Computed values

According to vdW-DF2, GeH₄(ads) on clean Cu(100) (coverage 0.99 per nm², reacted: split into GeH3 (on Cu) and H (on Cu), 1 Ge-H bond opened) has a shortest adsorbate–surface H–Cu distance of 1.66 angstrom.